First-principles data

When Al7P4Sb2As in P1 is calculated with r2SCAN meta-GGA, the average bond length from As to its 4 closest atoms is 2.466 angstrom.
When In6PSb3As2 in C2, No. 5 is calculated with r2SCAN meta-GGA, the average bond length from As to its 4 closest atoms is 2.661 angstrom and the average bond length from Sb to its 4 closest atoms is 2.818 angstrom.
We ran r2SCAN meta-GGA on Al5P2SbAs2 in C2 and found that its average bond length from As to its 4 closest atoms is 2.464 angstrom and its average bond length from Sb to its 4 closest atoms is 2.627 angstrom.
When BeMgGe2AsP3 in P1, No. 1 is calculated with DFT (PBEsol), the average bond length from As to its 4 closest atoms is 2.421 angstrom.
When Ir4SbAs3Te4 in Cm, No. 8 is calculated with DFT (PBEsol), the average bond length from As to its 4 closest atoms is 2.555 angstrom and the average bond length from Sb to its 4 closest atoms is 2.638 angstrom.
When Zn3Ga3SbAs2S3 in Cm is calculated with r2SCAN meta-GGA, the average bond length from As to its 4 closest atoms is 2.417 angstrom and the average bond length from Sb to its 4 closest atoms is 2.567 angstrom.
When AuIn4Sb4As in Imm2, No. 44 is calculated with r2SCAN meta-GGA, the average bond length from As to its 4 closest atoms is 2.586 angstrom.
We ran r2SCAN meta-GGA on Ga3AsN2 in Cmc21, No. 36 and found that its average bond length from As to its 4 closest atoms is 2.406 angstrom.
When GaIn3As2NSb in Cm, No. 8 is calculated with r2SCAN meta-GGA, the average bond length from As to its 4 closest atoms is 2.634 angstrom and the average bond length from N to its 4 closest atoms is 2.226 angstrom.
We ran r2SCAN meta-GGA on Pd2CaAsP3 in Imm2, No. 44 and found that its average bond length from As to its 4 closest atoms is 2.401 angstrom.
We ran HSE06 hybrid DFT on ordered In0.5Ga0.5P0.5Sb0.25As0.25 in P2, No. 3 and found that its average bond length from As to its 4 closest atoms is 2.563 angstrom and its average bond length from Sb to its 4 closest atoms is 2.667 angstrom.
We ran r2SCAN meta-GGA on VIn2AsO8 in Amm2, No. 38 (remark: doubtful: two programs disagree under PBEsol) and found that its average bond length from As to its 4 closest atoms is 1.703 angstrom.
When InAl3As2Sb2 in Cm is calculated with HSE06 hybrid DFT, the average bond length from As to its 4 closest atoms is 2.549 angstrom.
We ran r2SCAN meta-GGA on ordered MgSb1.25As0.75 in P1, No. 1 and found that its average bond length from As to its 4 closest atoms is 2.640 angstrom.
We ran r2SCAN meta-GGA on In3Hg3As2PSe3 in Cm, No. 8 and found that its average bond length from As to its 4 closest atoms is 2.621 angstrom and its average bond length from P to its 4 closest atoms is 2.542 angstrom.
We ran r2SCAN meta-GGA on TaAg2AsO6 in P-1, No. 2 (remark: doubtful: two programs disagree under PBEsol) and found that its average bond length from As to its 4 closest atoms is 1.687 angstrom.